[rev-vdW-DF2] atomic O adlayer on Cu(111), surface cell area 0.9 nm² (remark: the surface itself rearranges; at best metastable in rev-vdW-DF2): work function (8.9 per nm²) = 5.79 eV, mean Bader charge per adsorbate (8.9 per nm²) = -0.98 e
[RPBE on rescaled r2SCAN geometries] tungsten silicide in #139, freestanding (101) thin film (t = 1.78 nm), 18-atomic-layer slab, both surfaces Si-terminated, unrelaxed spacing of 0.99 Å to the subsurface W layer, T = 300 K, transport along [010] (remark: not checked against measurements): ballistic conductance per width = 8.90 G₀/nm, ballistic conductance per cross-sectional area = 0.383 ×10¹⁵ S/m², ratio to the bulk's ballistic conductance per area = 2.93, ratio to the bulk's conductivity (at the same constant relaxation time) = 1.61
[optB88-vdW on rev-vdW-DF2 geometries] clean Cu2O(111), ordered monolayer of the carboxylic acid C5H10O2 (R-COOH → RCOO* + H*, R = butyl, H* on a surface anion), surface density 3.23 molecules per nm², 1 in each cell (remark: this kind of calculation missed its lab check; such changes were mostly too negative; a non-stoichiometric surface may be more stable; includes a rearrangement of the surface): change in work function on coating (the step in the vacuum level, with no band bending) = -0.74 eV
[rev-vdW-DF2//r2SCAN+rVV10] H-covered, 2×2-reconstructed GaP(001) surface, reaction InCH3(g) + H* → InH(CH3)* (insertion in a surface bond) at a surface P atom, 1 H atom per dimer, A_cell = 1.18 nm² (remark: not checked against measurements): activation barrier (from the adsorbed state) = 0.54 eV, transition-state energy (relative to the separated reactants) = -0.03 eV, reverse barrier = 0.98 eV, overall barrier (largest rise from any state to a later one) = 0.54 eV
[DFT-PBEsol] Si(100)-(2×1), with one H on each dimer atom, band of the antisymmetric C-H stretch of CH3 bonded to O (the lower in wavenumber of 2 such; 2 modes per cell) at the reacting site after the step Si-H* + Si(nPr)(OMe)3 → Si-Si(nPr)(OMe)2* + MeOH, 1.2 nm² cell (remark: not checked against measurements; the product may have lower forms; rough, from few k-points): infrared intensity (per cell, summed over both in-plane directions) = 98 km/mol
[transition-state theory on HSE06-D3(BJ)//r2SCAN+rVV10] H/Ge(110), reaction SiCl2(g) + H* → SiHCl2* (insertion in a surface bond) at a surface Ge atom, 1.36 nm² surface cell (remark: not checked against measurements): log10 of the rate of crossing the barrier in s⁻¹ (from the gas at 1 Torr, per free site, 300 °C) = 1.6, log10 of the rate of crossing the barrier in s⁻¹ (from the gas at 1 Torr, per free site, 400 °C) = 1.6, log10 of the rate of crossing the barrier in s⁻¹ (from the gas at 1 Torr, per free site, 500 °C) = 1.6, log10 of the rate constant of crossing the barrier in s⁻¹ (from the adsorbed state, 300 °C) = 6.6, log10 of the rate constant of crossing the barrier in s⁻¹ (from the adsorbed state, 400 °C) = 7.5, log10 of the rate constant of crossing the barrier in s⁻¹ (from the adsorbed state, 500 °C) = 8.1
[LAK on r2SCAN geometries] amorphous In-Ga-Zn-O (In:Ga:Zn = 1:3:2), Zn atom (bonded to 4 O; to 5 O without the defect; 2.21 Å from the defect) at an O vacancy holding two H (charge +2; as one H on metal and a hydroxyl; the missing O was bonded to 1 Ga and 3 Zn; nearest metals Ga at 1.7 Å, Zn at 2.1 Å, Zn at 2.2 Å, Zn at 2.7 Å and Ga at 3.0 Å) (remark: such values missed their lab check; a learned potential made the glass; includes a lasting rearrangement of the glass; the sign means little, as η is near 1): quadrupole coupling C_Q of ⁶⁷Zn = 25.7 MHz
[CCSD(T)//PBE0-D3(BJ)] gas-phase reaction Te(OiPr)2 + NH3 → Te(NH2)(OiPr) + iPrOH (remark: not checked against measurements; the barrier from the reactants' complex may be much higher): activation enthalpy at 298 K (one step, from separated reactants) = 81.9 kJ/mol
[B2GP-PLYP-D3(BJ)//ωB97X-D3(BJ)] gas-phase negative ion formation via e⁻ + NbFCl3 → NbCl3 + F⁻ (remark: not checked against measurements): thermochemical threshold energy at 0 K = 2.24 eV
[r2SCAN-D4//ωB97X-D3(BJ)] gaseous phenol (remark: this method's mean absolute error is over its lab check's limit): vertical ionization energy = 8.41 eV
[DD-PBE0] N-doped amorphous Ga-Zn-O (one N_O, Ga:Zn = 1:5), O site with Ga–O = 1.82 Å and Zn–O = 1.96, 2.02, 2.38 Å before defect formation (remark: a learned potential made the glass; not checked against measurements, and a related check on crystals missed; a single hole may be bound too weakly; one site in one model): transition level below conduction band (+1/0) = 1.82 eV, transition level below conduction band (0/-1) = 1.45 eV, transition level above valence band (+1/0) = 1.72 eV, transition level above valence band (0/-1) = 2.09 eV
[transition-state theory on HSE06-D3(BJ)//r2SCAN+rVV10] Cl-terminated (-111) surface of monoclinic HfO2 with 9.2 Cl atoms per nm², ligand transfer Cl* + HCOOH → HCOO* + HCl, which hands HCOO to a top Hf atom (originally bonded to 4 O and 3 Cl), 1.31 nm² surface cell (remark: r2SCAN+rVV10 missed its lab check on barriers; a lower path may exist; includes the strain of a crowded layer): log10 of the rate of crossing the barrier in s⁻¹ (from the gas at 1 Torr, per free site, 150 °C) = -8.3, log10 of the rate of crossing the barrier in s⁻¹ (from the gas at 1 Torr, per free site, 250 °C) = -6.5, log10 of the rate of crossing the barrier in s⁻¹ (from the gas at 1 Torr, per free site, 350 °C) = -5.4, log10 of the rate constant of crossing the barrier in s⁻¹ (from the adsorbed state, 150 °C) = -0.8, log10 of the rate constant of crossing the barrier in s⁻¹ (from the adsorbed state, 250 °C) = 1.8, log10 of the rate constant of crossing the barrier in s⁻¹ (from the adsorbed state, 350 °C) = 3.6
[PBEsol ΔSCF on r2SCAN+rVV10 geometries] pristine Ru(0001), C atom (bonded to H, 2 C and Ru; one of 5 alike) of intact adsorbed Ru(EtCp)2, coverage 0.99 × 10¹⁴ cm⁻² (remark: not checked against measurements; at best metastable, as a reacted form is lower; the hole is probably overscreened in this small cell; a charge-transfer final state, so the main line may lie higher): core-level C 1s binding-energy shift (relative to C bonded to H, 2 C and Ru in gaseous Ru(EtCp)2, 1.43, 1.43 and 2.18 Å from its heavy neighbours, after adding the adsorbate-free surface's work function) = 0.43 eV
[DFT (LDA)] AlN:Li,V (4.17 and 4.17 cat%, respectively), layered hexagonal structure with the layers fixed flat, relaxed lattice parameters and positions (zero stress), one Al44Li2V2N48 SQS, no configurational averaging (remark: not checked against measurements): lattice constant a = 3.278 Å, lattice constant c = 4.113 Å
[detailed balance with unit sticking on rev-vdW-DF2] IrF4 adsorbed on Al/Ir-terminated IrAl(110) (remark: this method missed its lab check on binding energies): log10 of the desorption rate constant in s⁻¹ (200 °C) = -34.3, log10 of the desorption rate constant in s⁻¹ (300 °C) = -25.1, log10 of the desorption rate constant in s⁻¹ (400 °C) = -18.7
[transition-state theory on optB88-vdW//r2SCAN+rVV10] a-SiO2 slab with 4.1 surface OH per nm², reaction [C2F3O2]* + Hf(NMe2)4 → NMe2* + [C2F3O2]Hf(NMe2)3 (Hf(NMe2)4 = tetrakis(dimethylamido)hafnium) at a full inhibitor layer of CF3COOH (bound by CF3COOH + OH* → C2O2F3* + H2O; 3.4 per nm²), less one molecule per cell,, 1.45 nm² slab cell, gas phase at 10 Pa (remark: not checked against measurements; a higher saddle may lie on the way; an unconfirmed saddle; one patch of a glass that a learned potential made; the separated products may be too high; the slab has a lower form; with estimated vibrations): log10 of the net rate per site in s⁻¹, ignoring competing reactions (150 °C) = 2.7, log10 of the net rate per site in s⁻¹, ignoring competing reactions (250 °C) = 1.1, log10 of the net rate per site in s⁻¹, ignoring competing reactions (350 °C) = 0.1